First-principles data

r2SCAN run on CaP2Sc2 (I4/mmm, no. 139) finished: density = 2.72 g/cm³, energy above competing phases = 89 meV/atom, cohesive energy = 4.69 eV/atom, states at Fermi level = 0.70 per eV per atom
r2SCAN+rVV10 run on Cd2Sb2Sr (P-3m1, no. 164) finished: density = 6.11 g/cm³, energy above competing phases = -60 meV/atom, cohesive energy = 2.68 eV/atom
r2SCAN+D3 run on F3Sb (Pnma, no. 62) finished: density = 4.75 g/cm³, energy above competing phases = 6 meV/atom; vs experiment: F3Sb (orthorhombic, Ama2): density = 4.379 g/cm³ (294 K)
rev-vdW-DF2 run on 6R-CaGe2 (R-3m) finished: density = 4.38 g/cm³, energy above competing phases = -44 meV/atom, states at Fermi level = 0.12 per eV per atom
r2SCAN+rVV10 run on AsMn2 (P4/nmm, no. 129) finished: density = 6.78 g/cm³, energy above competing phases = -42 meV/atom, cohesive energy = 3.71 eV/atom, states at Fermi level = 0.36 per eV per atom
r2SCAN+rVV10 run on AsRbSe2 (Cc, no. 9) finished: density = 3.96 g/cm³, energy above competing phases = 23 meV/atom, cohesive energy = 3.02 eV/atom
r2SCAN+rVV10 run on Ca2HP2Ti2 (I4/mmm, no. 139) finished: density = 3.36 g/cm³, energy above competing phases = 117 meV/atom, cohesive energy = 4.42 eV/atom, states at Fermi level = 0.58 per eV per atom
r2SCAN+rVV10 run on IrLi2Sb (F-43m, no. 216) finished: density = 9.12 g/cm³, energy above competing phases = 79 meV/atom, cohesive energy = 3.85 eV/atom, states at Fermi level = 0.44 per eV per atom
r2SCAN+D4 run on C2N2O5Ti2 (P-1, no. 2) finished: density = 2.62 g/cm³
r2SCAN run on shandite-type Pd3S2Tl2 finished: density = 9.30 g/cm³, energy above competing phases = -20 meV/atom, cohesive energy = 3.62 eV/atom, states at Fermi level = 0.49 per eV per atom
r2SCAN run on KNi2Se3 (R-3m) finished: density = 4.74 g/cm³, energy above competing phases = 4 meV/atom, cohesive energy = 3.59 eV/atom
r2SCAN+rVV10 run on orthorhombic SiP2 (Pnma) finished: density = 2.42 g/cm³, energy above competing phases = 18 meV/atom, cohesive energy = 4.12 eV/atom
r2SCAN run on Ba2O5Zr2 (P4/mmm, no. 123) finished: density = 6.02 g/cm³, energy above competing phases = 66 meV/atom, cohesive energy = 6.56 eV/atom, states at Fermi level = 0.18 per eV per atom
r2SCAN run on ordered K0.5Na0.5MgF3 (Amm2, no. 38) finished: density = 3.07 g/cm³, energy above competing phases = 26 meV/atom, cohesive energy = 4.58 eV/atom
r2SCAN run on BaLaO9RbTi3 (Cm, no. 8) finished: density = 5.72 g/cm³, energy above competing phases = 12 meV/atom, cohesive energy = 6.42 eV/atom
PBEsol run on AuTlAs2 (C2/m) finished: density = 9.92 g/cm³, states at Fermi level = 0.25 per eV per atom